Computed values

| formula | system | method | remark | result |
|---|---|---|---|---|
| the aqueous cleavage of the Si-O bond of SiF3-OSO2OH (a cluster model of SiO2 in sulfuric acid) by water (helped by H3PO4) | 3 further explicit waters, etchant at 1 mol/L, associative path | LC-ωPBE-D3(BJ)/SMD//B3LYP-D4 | this method missed its lab check | free energy of the Si–O bond-breaking transition state TS4 relative to the isolated reactants at 25 °C -40.8 kJ/mol; Gibbs free energy of the product complex relative to the separated reactants at 25 °C -54.7 kJ/mol |
| aqueous cleavage of the Ge-N bond of Ge(OH)3-NHGeH3 (a cluster model of germanium oxynitride) by F⁻ | 3 further explicit waters, etchant at 1 mol/L, associative path | PBE0-D3(BJ)/SMD//B3LYP-D4 | this method missed its lab check | free energy of the Ge–N bond-breaking transition state TS4 relative to the isolated reactants at 25 °C 44.2 kJ/mol; Gibbs free energy of the product complex relative to the separated reactants at 25 °C 11.5 kJ/mol |
| the aqueous cleavage of the Si-O bond of Si(CH(CH3)2)(OH)2-OSiH3 (a cluster model of a low-k film or a silane's monolayer) by HF with H3O⁺ | 3 further explicit waters, etchant at 1 mol/L, its parts already together, associative path | ωB97M-V/C-PCM//B3LYP-D4 | this method missed its lab check; in ωB97M-V/SMD it lies below a neighboring minimum, so is no barrier from that side | free energy of the Si–O bond-breaking transition state TS4 relative to the isolated reactants at 25 °C 36.9 kJ/mol |
| the aqueous cleavage of the Si-N bond of Si(NHSiH3)2F-NHSiH3 (a cluster model of silicon nitride) by water (helped by ethylenediamine) | 3 further explicit waters, etchant at 1 mol/L, associative path | PBE0-D3(BJ)/SMD//B3LYP-D4 | this method missed its lab check | TS4 free energy referenced to the infinitely separated reactants (Si–N bond rupture and H transfer, 25 °C) 16.4 kJ/mol; Gibbs free energy of the product complex relative to the separated reactants at 25 °C -19.9 kJ/mol |
| the aqueous cleavage of the Si-O bond of SiF3-OSi(OH)3 (a cluster model of SiO2) by water | 3 further explicit waters, in pure water, associative path | r2SCAN-D4/SMD//B3LYP-D4 | this method missed its lab check | free energy of the Si–O bond-breaking transition state TS4 relative to the isolated reactants at 25 °C 20.9 kJ/mol; Gibbs free energy of the product complex relative to the separated reactants at 25 °C 1.8 kJ/mol |
| Si–N bond cleavage by F⁻ in the silicon nitride cluster model Si(OH)3-NHSiH3 in aqueous solution | 3 further explicit waters, etchant at 1 mol/L, associative path | DLPNO-CCSD(T)/CBS//B3LYP-D4 plus ωB97M-V/SMD solvation | this method missed its lab check | free energy of the Si–N bond-breaking transition state TS4 relative to the isolated reactants at 25 °C 51.6 kJ/mol; Gibbs free energy of the product complex relative to the separated reactants at 25 °C -2.4 kJ/mol |
| aqueous reaction in which the HO2⁻ anion oxidizes the germanium–silicon bond of the SiGe model cluster Ge(SiH3)(OH)2-SiH3 | 3 further explicit waters, etchant at 1 mol/L, multistep oxidation | r2SCAN-D4/SMD//B3LYP-D4 | this method missed its lab check | Gibbs energy of the fourth transition state relative to the separated reactants (Ge-O forms and O-O breaks, 25 °C) 1.7 kJ/mol; Gibbs free energy of the product complex relative to the separated reactants at 25 °C -460.6 kJ/mol |
| aqueous cleavage of the Sb-O bond of Sb(OH)2-OSb(OH)2 (a cluster model of the native oxide of a III-V compound of Sb) by acid hydrolysis with H3O⁺ | 3 further explicit waters, etchant at 1 mol/L, associative path | ωB97M-V/C-PCM//B3LYP-D4 | this method missed its lab check; no saddle was found, so a constrained structure stands in for it; in ωB97M-V/SMD it lies below a neighboring minimum, so is no barrier from that side; probably too high, as the hydronium must stay beside the bond | free energy of the Sb–O bond-breaking transition state TS4 relative to the isolated reactants at 25 °C 33.0 kJ/mol |
| hydrolytic Si–N scission mediated by aqueous HF in a Si(NH2)2(OH)-NHSiH3 cluster representing silicon nitride | 3 further explicit waters, etchant at 1 mol/L, associative path | r2SCAN-D4/SMD//B3LYP-D4 | this method missed its lab check | free energy of the Si–N bond-breaking transition state TS4 relative to the isolated reactants at 25 °C -18.3 kJ/mol; Gibbs free energy of the product complex relative to the separated reactants at 25 °C -85.5 kJ/mol |
| aqueous Si-N bond scission in SiF3-NHSiH3 (a cluster representing silicon nitride) by H3PO4 in the presence of H3O⁺ | 3 further explicit waters, etchant at 1 mol/L, its parts already together, associative path | ωB97M-V/C-PCM//B3LYP-D4 | this method missed its lab check | TS4 free energy referenced to the infinitely separated reactants (Si–N bond rupture and H transfer, 25 °C) 27.4 kJ/mol; Gibbs free energy of the product complex relative to the separated reactants at 25 °C -39.0 kJ/mol |
| aqueous-phase water attack that breaks the Si-N bond of the Si oxynitride model cluster Si(OSiH3)3-NHSiH3 | 3 further explicit waters, in pure water, associative path | ωB97M-V/C-PCM//B3LYP-D4 | this method missed its lab check | free energy of the Si–N bond-breaking transition state TS4 relative to the isolated reactants at 25 °C 28.8 kJ/mol; Gibbs free energy of the product complex relative to the separated reactants at 25 °C -2.8 kJ/mol |
| Si–O bond scission in aqueous SiF3-OSiH3, a molecular model of SiO2, by H2O with the aid of H2SO4 | 3 further explicit waters, etchant at 1 mol/L, its parts already together, associative path | PBE0-D3(BJ)/SMD//B3LYP-D4 | this method missed its lab check; no saddle was found, so a constrained structure stands in for it | free energy of the Si–O bond-breaking transition state TS4 relative to the isolated reactants at 25 °C 44.8 kJ/mol |